PET-OMat-S (machine-learned potential) predicts that neutral Ge on the Fe site (GeFe) (site 2 of 2) in Fe6GeMn [P-6m2] (relative to the pure elements, supercell of 24 atoms) has a formation energy of 0.08 eV.

GGA-PBEsol gives BaInSr [F-43m] a formation energy of -0.23 eV per atom.